Computed values

PBEsol + Landauer transport predicts that tin at the (001) twist boundary (Σ5) of fcc rhodium (substitutional at Rh site, 1.38 solute atoms/nm²) (remark: the same calculation in r2SCAN missed its lab check on pure metals' clean boundaries; may not be converged) has an added area-specific resistance vs. the undoped boundary of 0.070 fΩ m², an area-normalized resistance of 0.491 fΩ m², a mean reflection coefficient for electrons of 53.7 % and a Landauer conductance per unit area of 1.094 ×10¹⁵ S/m². LDA + Landauer transport predicts that Mn substituting for Co at the Σ3 (112)[1-10] symmetric tilt grain boundary of fluorite CoSi<sub>2</sub> (0.96 solutes per nm² of boundary) (remark: the same calculation in r2SCAN missed its lab check on pure metals' clean boundaries; what a magnetic solute adds depends strongly on the functional; may not be converged) has an added area-specific resistance vs. the undoped boundary of 0.14 fΩ m², an area-normalized resistance of 1.72 fΩ m², a mean reflection coefficient for electrons of 58.6 % and a Landauer conductance per unit area of 0.3397 ×10¹⁵ S/m². LAK + Landauer transport gives Mo at the Σ3 (112)[1-10] symmetric tilt grain boundary in fcc Ir (substituting for Ir, 2.76 solute atoms per nm²) (remark: the same calculation in r2SCAN missed its lab check on pure metals' clean boundaries; the solute hardly binds there; the solute's site lies off the boundary plane; may not be converged) an added area-specific resistance vs. the undoped boundary of 0.075 fΩ m², an area-normalized resistance of 0.678 fΩ m², a mean reflection coefficient for electrons of 57.2 % and a Landauer conductance per unit area of 0.8436 ×10¹⁵ S/m². r²SCAN + Landauer transport gives Ti at the Σ3 (112)[1-10] CTB in BCC W (substitutional at W site, 8.13 solute atoms/nm²) (remark: this method missed its lab check on pure metals' clean boundaries; the solute hardly binds there; the solute's site lies off the boundary plane; the solute changed the boundary's structure; the functionals differ widely on the added resistance; may not be converged) an added area-specific resistance vs. the undoped boundary of 0.159 fΩ m², an area-normalized resistance of 1.15 fΩ m², a mean reflection coefficient for electrons of 49.1 % and a Landauer conductance per unit area of 0.4259 ×10¹⁵ S/m². PBEsol + Landauer transport gives Ru substituting for Al at the Σ11 (113)[1-10] symmetric tilt grain boundary in L12 Al3Sc (1.81 solute atoms per nm²) (remark: the same calculation in r2SCAN missed its lab check on pure metals' clean boundaries; the solute hardly binds there; the solute's site lies off the boundary plane; the functionals differ widely on the added resistance; may not be converged) an added area-specific resistance vs. the undoped boundary of 0.1 fΩ m², an area-normalized resistance of 1.82 fΩ m², a mean reflection coefficient for electrons of 51.1 % and a Landauer conductance per unit area of 0.2815 ×10¹⁵ S/m². LAK + Landauer transport predicts that Ru at the fcc Cu Σ27 (115) symmetric tilt boundary about [1-10] (substitutional at Cu site, 3.01 solute atoms/nm²) (remark: the same calculation in r2SCAN missed its lab check on pure metals' clean boundaries; may depend on the cell's size; may not be converged) has an added area-specific resistance vs. the undoped boundary of 0.195 fΩ m², an area-normalized resistance of 0.320 fΩ m², a mean reflection coefficient for electrons of 26.5 % and a Landauer conductance per unit area of 0.8286 ×10¹⁵ S/m². PBEsol + Landauer transport gives the Ti_Al defect at the Σ9 (221)[1-10] symmetric tilt GB in CsCl-type NiAl (1.35 solutes per nm² of boundary) (remark: the same calculation in r2SCAN missed its lab check on pure metals' clean boundaries; a lower structure may exist; may not be converged) an added area-specific resistance vs. the undoped boundary of 0.030 fΩ m², an area-normalized resistance of 1.09 fΩ m², a mean reflection coefficient for electrons of 53.8 % and a Landauer conductance per unit area of 0.4918 ×10¹⁵ S/m². LAK + Landauer transport predicts that Ag on the Si site at the (011) twin boundary in MnP-type NiSi (3.01 solutes per nm² of boundary) (remark: the same calculation in r2SCAN missed its lab check on pure metals' clean boundaries; the solute hardly binds there; the solute's site lies off the boundary plane; may not be converged) has an added area-specific resistance vs. the undoped boundary of 0.77 fΩ m², an area-normalized resistance of 2.66 fΩ m², a mean reflection coefficient for electrons of 59.8 % and a Landauer conductance per unit area of 0.2250 ×10¹⁵ S/m². PBEsol + Landauer transport gives Sn substituting for Al at the Σ3 (111)[1-10] symmetric tilt grain boundary in CsCl-type RuAl (6.49 solute atoms per nm²) (remark: the same calculation in r2SCAN missed its lab check on pure metals' clean boundaries; may not be converged) an added area-specific resistance vs. the undoped boundary of -0.56 fΩ m², an area-normalized resistance of 0.937 fΩ m², a mean reflection coefficient for electrons of 56.5 % and a Landauer conductance per unit area of 0.6031 ×10¹⁵ S/m².